rutile TiO2 with 1 Y for Ti and 1 V for Ti in 8 formula units (lowest arrangement found, stress-free, space group Cm, the ideal rutile cell's axes a ≤ b) was studied in r2SCAN+rVV10 (remark: not checked against measurements; functionals give different forms of the rutile cell; undoped rutile TiO2 comes out much too soft; includes local shifts around the defects), where its average polar displacement of Ti along a equals 0.003 Å, its average Ti polar off-centering along b equals 0.003 Å and its mean polar off-centring of titanium along the c axis equals 0.005 Å.